First-principles data

amorphous InGaZnO4, Ga atom (bonded to 5 O; to 6 O without the defect; 2.75 Å from the defect) at interstitial H (charge -1; as a hydroxyl; nearest metals Ga at 2.2 Å, Zn at 2.3 Å, Ga at 2.7 Å, Ga at 2.7 Å and In at 3.0 Å) by HSE06 on r2SCAN geometries (remark: such values missed their lab check; a learned potential made the glass; metals trap two of the electrons, and in HSE06 such forms are almost never as stable as charge +1) -> ⁷¹Ga NMR quadrupolar coupling parameter C_Q 15.7 MHz